monoclinic CoPt$_{2}$Ni$_{3}$ intermetallic in Cm, No. 8, (010) facet, t$_{film}$ = 6.6 Å; r2SCAN meta-GGA; DOS near E$_{F}$ (about ±0.2 eV) 0.774 states/eV per atom; maximum site-projected spin moment 2.218 Bohr magnetons
monoclinic arsenic(III) selenide in C2/m, No. 12, scandium at the arsenic position (Sc$_{\mathrm{As}}$) (6-fold site), 1/12 substitution; SCAN+rVV10 (remark: doubtful: it includes the strain energy of another functional's geometry); substitution energy E$_{sub}$ -4.43 eV
tetragonal Ti$_{2}$Ga$_{3}$ intermetallic in P4/m, No. 83, (110) facet, t$_{film}$ = 8.8 Å; HSE06 hybrid DFT; DOS near E$_{F}$ (about ±0.2 eV) 0.496 states/eV per atom
orthorhombic Ca$_{2}$SnS$_{4}$ (calcium tin sulfide) in Pbam, No. 55; GW (G0W0@r²SCAN); computed largest energy gap near the Fermi level 1.939 eV; computed energy gap between occupied and unoccupied states 1.939 eV [experimental value: Ca2SnS4 (orthorhombic): band gap = 2.32 eV]
Sc4SiPS2 in I-4m2, (100) surface, 5.2 Å film; DFT (PBEsol); work function Φ 3.70 eV
trigonal ZrNb$_{3}$Al$_{2}$C$_{2}$ (zirconium niobium aluminum carbide) in P3m1, No. 156, nitrogen at the carbon position (N$_{\mathrm{C}}$) (next to 3 Nb and 3 Zr), 1/8 substitution; HSE06 hybrid DFT; substitution energy E$_{sub}$ -1.14 eV
CdSnSiO5 in C2/c, Al substituting for Si, 1 in 4; r2SCAN meta-GGA; unit-cell edge length a 6.769 Å; cell length b 8.763 Å; c 7.338 Å; average bond length at the dopant site (4 nearest neighbors) 1.757 Å; volume change per atom 1.169 %
CoPd intermetallic, slab cut parallel to the (0001) plane, approx. thickness: 8 Å, orientation: {111} (parent cubic basis), substitution: Ru for outermost Pd; rMS-RPBEl; magnetic moment per atom 1.15 Bohr magnetons per atom